At the r2SCAN+rVV10 with HSE06 band edges level, a vanadium-on-zinc substitution in Zn<sub>2</sub>TeSe (P3m1, trigonal) (Wyckoff 1b, x = 1/3, y = 2/3, z = 0.47, at the chemical potential limit most favourable to the defect) shows a formation energy ΔE<sub>f</sub> with the Fermi level at the center of the bandgap of 1.34 eV.
At the r²SCAN level, the (110) facet of SrCu<sub>3</sub>O<sub>4</sub> (P4/mmm, tetragonal) (terminated by Cu<sub>2</sub>O<sub>2</sub> over SrCuO<sub>2</sub> and, on the other side, terminated by SrCuO<sub>2</sub> over Cu<sub>2</sub>O<sub>2</sub>) shows a mean surface energy γ of 1.16 J m⁻² and an average isotropic surface stress (positive = tensile) of 2.5 N/m.
According to r²SCAN, the (10-10) facet of Sr<sub>5</sub>Ta<sub>4</sub>O<sub>15</sub> (P-3c1, trigonal) (terminated by O over Sr<sub>2</sub>TaO<sub>2</sub>) has a change in distance of the outermost O atoms from the slab midplane on relaxation of 0.45 Å.
At the r2SCAN+rVV10 level, a self-trapped electron in CdInPS (R3m) (remark: no self-trapped carrier was found) shows a self-trapping energy of 0.00 eV.
According to r2SCAN with HSE06 band edges, interstitial H in HoCuS2 (Pnma) has a ZPL of the conduction-band-to-defect transition (initial charge state 0) of 1.47 eV, a lattice relaxation energy for electron capture by the 0 charge state of 0.45 eV, a ⟨ħω⟩ (e⁻ capture, initial q = 0) of 64 meV, a classical CC-diagram barrier to nonradiative electron trapping by a defect of charge 0 of 0.58 eV, a vertical emission energy for radiative electron capture by the 0 state of 1.02 eV and a PL band width W(300 K) for electron capture by the 0 state of 0.43 eV.
According to r2SCAN+rVV10 with HSE06 band edges, an indium-on-selenium antisite defect (In<sub>Se</sub>) in AgIn<sub>5</sub>Se<sub>8</sub> (P-42m, tetragonal) (Wyckoff position 4n (0.28, 0.28, 0.88)) has a (0/+) thermodynamic transition level above the valence band edge of 1.15 eV and a (0/+) thermodynamic transition level below the conduction band edge of 0.03 eV.
At the RPA+ on r2SCAN's orbitals level, interstitial gallium diffusion in tetragonal SrTiO<sub>3</sub> (q = +3) (remark: this method missed its lab check) shows a three-dimensional diffusion barrier of 0.36 eV.
According to HSE06, a carbon–silicon defect pair (C<sub>As</sub>–Si<sub>As</sub>) in GaAs has a binding energy of the complex for p-type limit, E<sub>F</sub> = E<sub>v</sub> (> 0 is attractive) of -0.28 eV, a binding energy of the complex for E<sub>F</sub> = E<sub>v</sub> + E<sub>g</sub>/2 (> 0 is attractive) of -0.28 eV, a binding energy of the complex for n-type limit, E<sub>F</sub> = E<sub>c</sub> (> 0 is attractive) of -0.28 eV and a binding energy of the complex for neutral defects (> 0 is attractive) of -0.28 eV.
At the r2SCAN with HSE06 band edges level, B on C's site in ScAl3C3 (P63/mmc) (site 4f at 1/3 2/3 0.09) shows a number of unpaired electrons (q = 0) of 1 and a number of unpaired electrons (q = -1) of 0.00.
At the r²SCAN level, the (001) facet of trirutile-type Li<sub>2</sub>TiF<sub>6</sub> (terminated by LiF<sub>2</sub> over TiF<sub>2</sub>) shows a γ<sub>surf</sub> of 0.31 J m⁻².
According to r²SCAN, an aluminum–boron defect pair (Al<sub>Si</sub>–B<sub>Si</sub>) in zinc-blende SiC has a (−/0) thermodynamic transition level above the valence band edge of 0.27 eV and a (2−/−) thermodynamic transition level above the valence band edge of 0.75 eV.
According to r2SCAN with HSE06 band edges, an oxygen vacancy (V<sub>O</sub>) in In(NO<sub>3</sub>)<sub>3</sub> (Cc, monoclinic) (4a site (0.52, 0.47, 0.71), in equilibrium with the host's decomposition products) (remark: further charges may be stable) has a defect formation energy at the valence band maximum (q = +1) of -0.09 eV and a defect formation energy at the valence band maximum (q = 0) of 0.92 eV.
According to r2SCAN+rVV10, the (101) facet of C<sub>5</sub>H<sub>10</sub>N<sub>7</sub>NaO<sub>2</sub> (P-1, triclinic) (terminated by H (out of NaH) over O (out of H<sub>2</sub>O), 2 H (out of H<sub>2</sub>O), N, CN, Na (out of NaH) and N) has a change in distance of the outermost H atoms from the slab midplane on relaxation of -0.15 Å.
According to HSE06, an oxygen vacancy (V<sub>O</sub>) in Tl<sub>2</sub>(IO<sub>3</sub>)<sub>3</sub> (P-1, triclinic) (Wyckoff site 2i, x = 0.41, y = 0.2, z = 0.41) (remark: From another starting structure this defect rearranged the whole cell, so a lower form exists, its energies are upper limits, and its levels may be wrong) has a (0/2+) thermodynamic transition level above the valence band edge of 1.28 eV and a (0/2+) thermodynamic transition level below the conduction band edge of 1.68 eV.
At the r²SCAN level, a silicon–titanium defect pair (Si<sub>Al</sub>–Ti<sub>Al</sub>) in alpha-Al<sub>2</sub>O<sub>3</sub> shows a binding energy of the complex for (Si<sub>Al</sub>–Ti<sub>Al</sub>)<sup>••</sup> formed from Si<sub>Al</sub><sup>•</sup> + Ti<sub>Al</sub><sup>•</sup> (> 0 is attractive) of -0.35 eV, a binding energy of the complex for (Si<sub>Al</sub>–Ti<sub>Al</sub>)<sup>•</sup> formed from Si<sub>Al</sub><sup>•</sup> + Ti<sub>Al</sub><sup>×</sup> (> 0 is attractive) of 0.13 eV, a binding energy of the complex for (Si<sub>Al</sub>–Ti<sub>Al</sub>)<sup>×</sup> formed from Si<sub>Al</sub><sup>•</sup> + Ti<sub>Al</sub>′ (> 0 is attractive) of 0.57 eV, a binding energy of the complex for (Si<sub>Al</sub>–Ti<sub>Al</sub>)′ formed from Si<sub>Al</sub><sup>×</sup> + Ti<sub>Al</sub>′ (> 0 is attractive) of 1.11 eV and a binding energy of the complex for (Si<sub>Al</sub>–Ti<sub>Al</sub>)′′ formed from Si<sub>Al</sub>′ + Ti<sub>Al</sub>′ (> 0 is attractive) of 0.31 eV.
According to r2SCAN with HSE06 band edges, a nickel-on-silver substitution (Ni<sub>Ag</sub>) in Ag<sub>3</sub>PS<sub>4</sub> (Pmn2<sub>1</sub>, orthorhombic) (4b site (0.22, 0.3, 0.45), under growth conditions most favorable to the defect) has a formation energy ΔE<sub>f</sub> with the Fermi level at the center of the bandgap of 0.85 eV.
At the r²SCAN level, the (001) facet of CuGaAl<sub>4</sub>Se<sub>8</sub> (P-42m, tetragonal) (terminated by a half layer of Cu over 2 Se, from the bulk band edges) shows an electron affinity of 3.98 eV.
According to HSE06, the (010) facet of GeP<sub>2</sub> (Pbam, orthorhombic) (terminated by P over P and P, from the bulk band edges) has an ionization energy of 5.69 eV.
At the r2SCAN+rVV10 with HSE06 band edges level, a sulfur vacancy (V<sub>S</sub>) in Hg<sub>2</sub>CdS<sub>3</sub> (Cc, monoclinic) (4a site (0.37, 0.42, 0.12), most favorable growth conditions for the defect) (remark: further charges may be stable) shows a defect formation energy at the valence band maximum (q = +2) of -0.31 eV and a defect formation energy at the valence band maximum (q = 0) of 1.17 eV.
At the r2SCAN+U+rVV10 level, MnSnBr<sub>4</sub> (C2/m, monoclinic) shows a Mn-projected spin moment magnitude from a calculation with spin-orbit coupling of 4.56 μ_B.
According to DD-RSH-CAM, a tungsten-on-niobium substitution (W<sub>Nb</sub>) in Nb<sub>2</sub>Pd<sub>3</sub>Se<sub>8</sub> (Pbam, orthorhombic) (remark: further charges may be stable) has a (0/+) thermodynamic transition level above the valence band edge of 0.80 eV and a (0/+) thermodynamic transition level below the conduction band edge of 0.20 eV.
At the r2SCAN+U level, a neutral V vacancy in TaVO4 (P2/c) (V-rich) shows a Δμ<sub>tot</sub> of 1 μ_B.
According to r²SCAN, the (110) surface of Co2AlB2 (Cmmm) (ending in Co over B) has a workfunction of 5.07 eV.
According to r2SCAN+rVV10 with HSE06 band edges, an oxygen-on-arsenic substitution (O<sub>As</sub>) in ZnInGeAs<sub>3</sub> (Cm, monoclinic) (2a site (0.83, 0, 0.6), most favorable growth conditions for the defect) has a formation energy ΔE<sub>f</sub> with the Fermi level at the center of the bandgap of 1.66 eV.